SrTiO₃ (perovskite, 8 f.u. cell, 4 Ba in place of Sr), one quasi-random cell, (001) film clamped to the lattice of SrRuO3, space group P42mc, pseudocubic axes a ≤ b, single domain at 0 K and fixed strain; r2SCAN+rVV10 with PBEsol's Born charges and ε∞ (remark: this method missed its lab check; for one orientation of the dopants; the cell is polar, so this may be a frozen ferroelectric's response; omits the quantum motion that keeps real SrTiO3 non-polar); effective out-of-plane k value over ±1 MV/cm 38.1; electric-field-induced polarisation at 1 MV/cm along the stiffer of the two film-normal directions 3.03 μC/cm²; electrostatic energy density stored at 1 MV/cm in the dielectrically stiffer direction along the film normal 1.44 J/cm³
CaZrO₃ (perovskite), (110) thin film at a biaxial misfit strain of +2%, Pnma symmetry, a ≤ b in pseudocubic notation, single-domain state at 0 K, mechanically clamped; PBEsol (remark: not checked against measurements); effective out-of-plane k value over ±1 MV/cm 32.5; through-thickness polarization induced by a 1 MV/cm field 2.79 μC/cm²; energy stored per unit volume at a through-thickness field of 1 MV/cm 1.39 J/cm³